Calculated properties

Task: estimate the LAK on r2SCAN geometries result for a Ga atom (bonded to 5 O at 1.87 to 2.03 Å) (the lower in coupling of 2 such) in amorphous form of Ga2O3 (quenched, defect-free, sample ID 7) (remark: such values missed their lab check; a learned potential made the glass).
Answer: ⁷¹Ga QCC (C_Q) -15.1 MHz

Q: What does LAK on r2SCAN geometries give for a Ga atom (bonded to 5 O at 1.87 to 2.04 Å) in Ga-Zn-O in the amorphous phase (Ga:Zn at. ratio 5:1) (quenched, defect-free, sample ID 3) (remark: such values missed their lab check; a learned potential made the glass)?
A: The ⁷¹Ga QCC (C_Q) is 6.2 MHz.

Q: What does HSE06 on r2SCAN geometries give for a Ga atom (bonded to 4 O; 3.62 Å from the defect) at an O vacancy (charge 0; the missing O was bonded to 2 Ga and 1 Zn; nearest metals Ga at 1.2 Å, Ga at 1.5 Å, Zn at 2.7 Å, Ga at 3.5 Å and Zn at 3.6 Å) in amorphous Ga-Zn oxide (Ga:Zn = 2:1) (remark: such values missed their lab check; a learned potential made the glass; includes a lasting rearrangement of the glass)?
A: The ⁷¹Ga QCC (C_Q) is -30.3 MHz.

Q: What does LAK on r2SCAN geometries give for a Ga atom (bonded to 4 O at 1.82 to 1.89 Å) in In-Ga-O in the amorphous phase (In:Ga at. ratio 2:1) (quenched, defect-free, sample ID 7) (remark: such values missed their lab check; a learned potential made the glass)?
A: The ⁷¹Ga QCC (C_Q) is 14.3 MHz.

Task: estimate the DFT-r2SCAN result for a Ga atom (bonded to 5 O; 3.59 Å from the defect) at an O vacancy (charge +2; the missing O was bonded to 1 In and 2 Ga; nearest metals Ga at 2.3 Å, Ga at 2.4 Å, In at 2.6 Å, Zn at 2.8 Å and Ga at 3.1 Å) in amorphous 2:3:1 indium-gallium-zinc oxide (remark: such values missed their lab check; a learned potential made the glass; includes a lasting rearrangement of the glass).
Answer: ⁷¹Ga QCC (C_Q) -19.5 MHz and ηQ 0.55

Q: What does DFT-r2SCAN give for a Ga atom (neighbours O at 1.83, 1.87 and 1.88 Å; H at 1.60 Å; nearest metal Ga at 3.04 Å; 1.6 Å from the defect) at an O vacancy holding one H (charge -1; as H on metal; the missing O was bonded to 1 In, 1 Ga and 1 Zn; nearest metals Ga at 1.7 Å, In at 2.0 Å, Zn at 2.2 Å, Ga at 3.2 Å and Ga at 3.7 Å) in amorphous 1:4:1 indium-gallium-zinc oxide (remark: such values missed their lab check; a learned potential made the glass; metals trap two of the electrons, and in HSE06 such forms are almost never as stable as charge +1)?
A: The ⁷¹Ga QCC (C_Q) is 15.3 MHz and the ηQ is 0.53.

Q: What does DFT-r2SCAN give for a Ga atom (bonded to 5 O; to 4 O without the defect; 3.74 Å from the defect) at an O vacancy holding one H (charge -1; as H on metal; the missing O was bonded to 1 In and 2 Ga; nearest metals Ga at 1.7 Å, In at 1.8 Å, Ga at 2.2 Å, Ga at 3.2 Å and Ga at 3.3 Å) in amorphous In-Ga oxide (In:Ga = 1:5) (remark: such values missed their lab check; a learned potential made the glass; metals trap two of the electrons, and in HSE06 such forms are almost never as stable as charge +1)?
A: The ⁷¹Ga QCC (C_Q) is -12.2 MHz and the ηQ is 0.43.

Q: What does DFT-r2SCAN give for a Ga atom (with a share of the trapped electrons; neighbours O at 1.91, 1.91 and 1.94 Å; nearest metal Ga at 2.49 Å; 1.78 Å from the defect) at an O vacancy holding one H (charge -1; as H on metal; the missing O was bonded to 2 Ga and 1 Zn; nearest metals Ga at 1.2 Å, Ga at 1.8 Å, Zn at 2.1 Å, Ga at 3.4 Å and Ga at 3.7 Å) in Ga-Zn-O in the amorphous phase (Ga:Zn at. ratio 1:1) (remark: such values missed their lab check; a learned potential made the glass; metals trap two of the electrons)?
A: The ⁷¹Ga QCC (C_Q) is -21.6 MHz and the ηQ is 0.49.